Formula; Space group; Theory; States at the Fermi level [per eV per atom]
BaSr3Mg8; R3m; r2SCAN; 0.82